Q: What does SCAN give for the (100) surface plane of ferroelectric orthorhombic hafnium oxide (7.8 Å thick film)?
A: The IP is 7.48 eV.